Simulation summary

| Compound | Space group | Functional | Remark | Formation energy referenced to the P-4 phases of Zn2Cd2SSeTe2 and Mg2Zn2SSeTe2 [meV atom⁻¹] |
|---|---|---|---|---|
| triclinic ordered Mg0.125Zn0.5Cd0.375S0.25Se0.25Te0.5 | P1 | vdW-DF2 | doubtful: it includes the strain energy of another functional's geometry | 0.179 |